Simulation summary

[HSE03] Ni2Nb (10-10) (#194), 12.3 Å film (remark: doubtful: it includes the strain energy of another functional's geometry): E_surf = 2.28 J/m^2
[vdW-DF3-opt1] In2Ag3La (10-10) (#194), 12.4 Å film (remark: doubtful: it includes the strain energy of another functional's geometry): E_surf = 1.01 J/m^2
[r²SCAN] Rh2MgSi (001) (#63), 10.5 Å film: E_surf = 2.00 J/m^2
[HSE12s] Al3PtHf3Ge2 (10-10) (#189), 17.6 Å film (remark: doubtful: it includes the strain energy of another functional's geometry): E_surf = 1.35 J/m^2
[SevenNet-l3i5 (machine-learned potential)] Pd2PtGe4 (11-20) (#166), 7.9 Å film: E_surf = 0.65 J/m^2
[r²SCAN+D3(BJ)-ATM+SOC] WRh5 (P-62m), (10-10) surface, 8.1 Å film (remark: doubtful: it includes the strain energy of another functional's geometry): E_surf = 3.07 J/m^2
[r²SCAN+SOC] SnCs2Cl6 (10-10) (#164), 6.2 Å film: E_surf = 0.13 J/m^2
[PET-OMat-S (machine-learned potential)] NiCoFe (001) (#62), 3.7 Å film: E_surf = 2.39 J/m^2
[GGA-PBEsol] IrCaP (001) (#198), 9.2 Å film: E_surf = 1.51 J/m^2
[r²SCAN] In2IrO6 (001) (#58), 17.4 Å film: E_surf = 1.52 J/m^2
[r²SCAN] CuNi3Ca2Si2 (11-20) (#156), 6.0 Å film: E_surf = 1.50 J/m^2
[GGA-PBEsol] MgZnO2 (P4/nmm), (100) surface, 6.0 Å film: E_surf = 1.87 J/m^2
[GGA-PBEsol] HgLi2SiSe4 (100) (#121), 14.3 Å film: E_surf = 0.44 J/m^2
[HSE12s] NbTiSi4 (100) (#12), 13.6 Å film (remark: doubtful: it includes the strain energy of another functional's geometry): E_surf = 1.71 J/m^2
[HSE] SnSc2N (11-20) (#166), 8.2 Å film (remark: doubtful: it includes the strain energy of another functional's geometry): E_surf = 1.49 J/m^2
[r²SCAN] NbRh (Pmma), (110) surface, 7.8 Å film: E_surf = 2.61 J/m^2
[HSE] NbTaTi2C3 (11-20) (#160), 7.7 Å film (remark: doubtful: it includes the strain energy of another functional's geometry): E_surf = 3.35 J/m^2
[optPBE-vdW] SnNb2O6 (C2/c), (001) surface, 8.3 Å film (remark: doubtful: it includes the strain energy of another functional's geometry): E_surf = 0.80 J/m^2
[r²SCAN+D4] CdHgZn3Te5 (R3m), (11-20) surface, 8.8 Å film: E_surf = 0.31 J/m^2
[r²SCAN] ScZrTiAl (P4/nmm), (100) surface, 4.2 Å film: E_surf = 1.50 J/m^2
[BEEF-vdW] ZnRb2AsH (010) (#11), 8.4 Å film (remark: doubtful: it includes the strain energy of another functional's geometry): E_surf = 0.40 J/m^2
[PET-MAD-S 1.6 (machine-learned potential)] AgTeF6 (001) (#225), 8.6 Å film: E_surf = 0.14 J/m^2
[BEEF-vdW] Os2U (10-10) (#194), 9.3 Å film (remark: doubtful: it includes the strain energy of another functional's geometry): E_surf = 2.58 J/m^2
[PET-OMAD-S (machine-learned potential)] Sn2Pb3Se5 (11-20) (#166), 8.5 Å film: E_surf = 0.31 J/m^2